Q: What does r2SCAN+rVV10 give for monoclinic C12H22IPSi (P2_1)?
A: The E_form is -0.2 eV/atom.